First-principles data

Task: estimate the DFT-r2SCAN result for interstitial F next to interstitial H in monoclinic HfO2 (P21/c) (charge 0, C1 symmetry, atom: the defect's F, with 3 Hf and 6 O as neighbours).
Answer: largest eigenvalue of the on-site force-constant matrix (all other atoms held fixed) 17.3 eV/Å², on-site force constant along the intermediate principal axis (all other atoms fixed) 10.2 eV/Å² and smallest eigenvalue of the on-site force-constant matrix with all other atoms held fixed 3.62 eV/Å²

Task: estimate the DFT-r2SCAN result for Ti<sub>Si</sub>-N<sub>i</sub> in 4H-carborundum (4H polytype, charge -1, Cs symmetry, atom: the defect's N, with 1 C, 1 Si and 1 Ti as neighbours).
Answer: largest eigenvalue of the on-site force-constant matrix (all other atoms held fixed) 74.9 eV/Å², on-site force constant along the intermediate principal axis (all other atoms fixed) 29.1 eV/Å² and smallest eigenvalue of the on-site force-constant matrix with all other atoms held fixed 4.67 eV/Å²

Task: estimate the DFT-r2SCAN result for the Mg<sub>i</sub> defect in c-elemental silicon (charge +2, Td symmetry, atom: the defect's Mg, with 10 Si as neighbours).
Answer: largest eigenvalue of the on-site force-constant matrix (all other atoms held fixed) 8.62 eV/Å², on-site force constant along the intermediate principal axis (all other atoms fixed) 8.61 eV/Å² and smallest eigenvalue of the on-site force-constant matrix with all other atoms held fixed 8.59 eV/Å²

Q: What does DFT-r2SCAN give for F<sub>i</sub>-H<sub>i</sub> in wurtzite gallium mononitride (P6<sub>3</sub>mc) (charge 0, Cs symmetry, atom: the defect's H, with 1 N as neighbours)?
A: The largest eigenvalue of the on-site force-constant matrix (all other atoms held fixed) is 44.1 eV/Å², the on-site force constant along the intermediate principal axis (all other atoms fixed) is 3.74 eV/Å², the smallest eigenvalue of the on-site force-constant matrix with all other atoms held fixed is 1.92 eV/Å² and the decrease in harmonic zero-point energy on replacing hydrogen with deuterium is 91 meV.

Task: estimate the DFT-r2SCAN result for C<sub>Al</sub>-O<sub>i</sub> in alpha-aluminum(III) oxide (R-3c) (charge +2, C1 symmetry, atom: the defect's C, with 4 O as neighbours).
Answer: largest eigenvalue of the on-site force-constant matrix (all other atoms held fixed) 46.6 eV/Å², on-site force constant along the intermediate principal axis (all other atoms fixed) 40.8 eV/Å² and smallest eigenvalue of the on-site force-constant matrix with all other atoms held fixed 36.1 eV/Å²

Q: What does DFT-r2SCAN give for Ge<sub>Si</sub>-O<sub>i</sub> in alpha-quartz silicon(IV) oxide (charge +2, C1 symmetry, atom: the defect's O, with 1 O as neighbours)?
A: The largest eigenvalue of the on-site force-constant matrix (all other atoms held fixed) is 66.2 eV/Å², the on-site force constant along the intermediate principal axis (all other atoms fixed) is 2.63 eV/Å² and the smallest eigenvalue of the on-site force-constant matrix with all other atoms held fixed is 0.67 eV/Å².

Task: estimate the DFT-r2SCAN result for C<sub>Si</sub>-Ge<sub>Si</sub> in β-trisilicon tetranitride (P6<sub>3</sub>/m) (charge 0, Cs symmetry, atom: the defect's C, with 4 N as neighbours).
Answer: largest eigenvalue of the on-site force-constant matrix (all other atoms held fixed) 27.6 eV/Å², on-site force constant along the intermediate principal axis (all other atoms fixed) 27.0 eV/Å² and smallest eigenvalue of the on-site force-constant matrix with all other atoms held fixed 23.9 eV/Å²

Q: What does DFT-r2SCAN give for Hf<sub>Ga</sub>-H<sub>i</sub> in monoclinic gallium sesquioxide (charge 0, at a 6-fold site of Ga, Cs symmetry, atom: the defect's H, with 2 Ga, 1 Hf and 4 O as neighbours)?
A: The largest eigenvalue of the on-site force-constant matrix (all other atoms held fixed) is 8.43 eV/Å², the on-site force constant along the intermediate principal axis (all other atoms fixed) is 5.89 eV/Å², the smallest eigenvalue of the on-site force-constant matrix with all other atoms held fixed is 4.68 eV/Å² and the decrease in harmonic zero-point energy on replacing hydrogen with deuterium is 70 meV.